{"formula": "α-cristobalite SiO2(101) with 4.9 NH2 per nm²", "case": "reaction Mo(CO)6 → MoC6O6(NH2)* (in which the surface's Si-N bond parts, with what it took from the surface in brackets), 1.63 nm² cell, gas at 10 Pa", "xc": "transition-state theory on ωB97M-V//r2SCAN+rVV10", "remark": "r2SCAN+rVV10 missed its lab check on sticking probabilities; the slab has a lower form; the surface is metastable, as it has a lower form; with estimated vibrations", "log k (base 10, k in s⁻¹) for the surface reaction from the adsorbed state at 250 °C": -4.2}
{"formula": "W(110) (clean surface)", "case": "reaction HfCl4 → HfCl3* + Cl* at a full inhibitor layer of pentanenitrile (bound by BuCN → C5H8N* + ½ H2; 2.7 per nm²), 1.48 nm² cell, gas at 10 Pa", "xc": "transition-state theory on optB88-vdW//r2SCAN+rVV10", "remark": "not checked against measurements; from a constrained structure, not a true saddle; the top may be a constrained point on the way into the layer; with estimated vibrations", "log k (base 10, k in s⁻¹) for the surface reaction from the adsorbed state at 250 °C": 7.3, "log10 of the reverse rate constant in s⁻¹ at 250 °C": 6.9}
{"formula": "amorphous HfO2 with 6.7 OH per nm²", "case": "reaction Ge2H6 → GeH3* + GeH3*, 1.19 nm² cell, gas at 10 Pa", "xc": "transition-state theory on optB88-vdW//r2SCAN+rVV10", "remark": "r2SCAN+rVV10 missed its lab check on sticking probabilities; a lower path may exist; one patch of a glass that a learned potential made; with estimated vibrations", "log k (base 10, k in s⁻¹) for the surface reaction from the adsorbed state at 250 °C": 1.3}
{"formula": "bare Ru(0001)", "case": "reaction [C6H5O]* + Hf(NMe2)4 → NMe2* + [C6H5O]Hf(NMe2)3* (Hf(NMe2)4 = tetrakis(dimethylamido)hafnium) at a full inhibitor layer of phenol (bound by phenol → C6H5O* + ½ H2; 2.5 per nm²), 1.57 nm² cell, gas at 10 Pa", "xc": "transition-state theory on optB88-vdW//r2SCAN+rVV10", "remark": "not checked against measurements; an unconfirmed saddle; with estimated vibrations", "log k (base 10, k in s⁻¹) for the surface reaction from the adsorbed state at 250 °C": -2.6}
{"formula": "clean TiN(100) surface", "case": "reaction Ru(PhEt)(Et-chd) → Ru(PhEt)* + Et-chd* (Ru(PhEt)(Et-chd) = (1-ethyl-1,4-cyclohexadiene)(ethylbenzene)ruthenium) at a full inhibitor layer of trimethoxy(propyl)silane (bound by Si(nPr)(OMe)3 → SiC5H13O2* + CH3O*; 1.7 per nm²), less one molecule per cell,, 1.78 nm² cell, gas at 10 Pa", "xc": "transition-state theory on rev-vdW-DF2//r2SCAN+rVV10", "remark": "not checked against measurements; from a constrained structure, not a true saddle; the top may be a constrained point on the way into the layer; with estimated vibrations", "log k (base 10, k in s⁻¹) for the surface reaction from the adsorbed state at 250 °C": 2.7, "log10 of the reverse rate constant in s⁻¹ at 250 °C": -6.3, "log10 of the reactive sticking probability at 250 °C": -8.4}
{"formula": "Cu(111) (clean surface)", "case": "reaction [C6H5N]H* + AlEt3 → [C6H5N]AlEt2* + C2H6 (AlEt3 = triethylaluminium) at a full inhibitor layer of aniline (bound by aniline → C6H6N* + ½ H2; 5.4 per nm²), 1.48 nm² cell, gas at 10 Pa", "xc": "transition-state theory on optB88-vdW//r2SCAN+rVV10", "remark": "not checked against measurements; a lower path may exist; from a constrained structure, not a true saddle; with estimated vibrations", "log k (base 10, k in s⁻¹) for the surface reaction from the adsorbed state at 250 °C": -42.1}